Computed values

- Zr2Ir3PtSi4 (No. 115): r2SCAN N(E_F) 0.28 per eV per atom
- Mn3VS6 (No. 146): r2SCAN plasma frequency 1.13 eV, r.m.s. Fermi speed 1.81 ×10⁵ m/s, ρλ 75.2 ×10⁻¹⁶ Ω m², lowest plasma frequency ω_p 0.99 eV, largest intraband plasma frequency 1.37 eV, resistivity–mean free path product along the best axis 53.8 ×10⁻¹⁶ Ω m²